First-principles data

With r2SCAN+U, we obtain for PtNiSr₂O₆ [C2/m, #12] a magnetization M of 0.40 μB/atom.
Calculations on AlPdRuSc [F-43m, #216] with r²SCAN yield an orbital-resolved DOS at E_F for Sc 3d (eV⁻¹ per Sc atom) of 0.18, an orbital-resolved DOS at E_F for Ru 4d (eV⁻¹ per Ru atom) of 0.20, an orbital-resolved DOS at E_F for Pd 4d (eV⁻¹ per Pd atom) of 0.11 and an orbital-resolved DOS at E_F for Al 3p (eV⁻¹ per Al atom) of 0.14.
Calculations on AlAg₂F₅ [Immm, #71] with r2SCAN shifted to the HSE06 gap yield an E_onset (direct absorption, α = 1/μm) of 4.40 eV, a computed absorption onset relative to the band gap of 0.86 eV, an E_onset (direct absorption, α = 10/μm) of 5.44 eV, a coefficient of direct absorption for 589 nm light of 0.00 per μm and an ideal PCE at 0.5 μm absorber thickness (direct transitions only) of 0.1 %.
With r2SCAN+rVV10 shifted to the HSE06 gap, we obtain for C₈H₁₆N₂O₆ [P2₁/c, #14] a c-axis refractive index at 589 nm of 1.68, a b-axis refractive index at 589 nm of 1.70 and a refractive index at 589 nm normal to the bc plane of 1.81.
Calculations on Cu₁₄Tl₅Se₁₀ [C2/m, #12] with r²SCAN yield an orbital-resolved DOS at E_F for Tl 6s (eV⁻¹ per Tl atom) of 0.018, an orbital-resolved DOS at E_F for Tl 6p (eV⁻¹ per Tl atom) of 0.045, an orbital-resolved DOS at E_F for Cu 3d (eV⁻¹ per Cu atom) of 0.22 and an orbital-resolved DOS at E_F for Se 4p (eV⁻¹ per Se atom) of 0.44.
Calculations on Mo₄AlS₈ [F-43m, #216] with r²SCAN yield an Al-site V_zz of 0.23 ×10²¹ V/m², an aluminum electric field gradient (EFG) asymmetry parameter of 0.00, an unsigned quadrupole coupling constant (QCC) of Al of 0.808 MHz, a highest ν_NQR(Al) of 0.242 MHz, a Mo-site V_zz of 3.34 ×10²¹ V/m² and a molybdenum electric field gradient (EFG) asymmetry parameter of 0.00.
With r²SCAN, we obtain for NpAc₃O₇ [Cmcm, #63] a formation energy per atom of -3.65 eV atom⁻¹.
With r²SCAN, we obtain for Al₅AgPtCa [Imm2, #44] an ε_1 at 633 nm of 0.76 and an imaginary part of the relative permittivity at 633 nm of 23.
With r2SCAN+U+rVV10, we obtain for In₂MnLiBr₅ [Cmc2₁, #36] a formation energy per atom of -1.11 eV atom⁻¹.
Calculations on GaAg₂Mg [Fm-3m, #225] with r²SCAN yield an orbital-resolved DOS at E_F for Ag 4d (eV⁻¹ per Ag atom) of 0.037, an orbital-resolved DOS at E_F for Ga 4s (eV⁻¹ per Ga atom) of 0.074 and an orbital-resolved DOS at E_F for Ga 4p (eV⁻¹ per Ga atom) of 0.44.
Calculations on Mg(BF₄)₂ (magnesium tetrafluoroborate) [C2/m, #12] with r2SCAN+rVV10 yield a stiffness coefficient c46 of -3.4 GPa.
With r²SCAN, we obtain for AlZn₂Fe [I-4m2, #119] a formation energy per atom of -0.07 eV atom⁻¹.
Calculations on AgPd₂Sc₃ [P4/mmm, #123] with r²SCAN yield a (ρλ)_max (worst transport axis) of 11.7 ×10⁻¹⁶ Ω m².
Calculations on GdCuSe₂O₆Cl [P-1, #2] with HSE yield a computed smallest valence-to-conduction band separation at the same k-point of 3.66 eV.
With r²SCAN, we obtain for Mg₄As₂O [I4/mmm, #139] a nearest-neighbour Mg–O distance of 2.04 Å and a nearest-neighbour Mg–As distance of 2.65 Å.
With r²SCAN, we obtain for AlZnNiCo [P4mm, #99] a reflectivity for light of wavelength 450 nm of 47 %, a reflectivity for light of wavelength 550 nm of 53 %, a reflectivity for light of wavelength 633 nm of 59 % and a reflectivity for light of wavelength 650 nm of 60 %.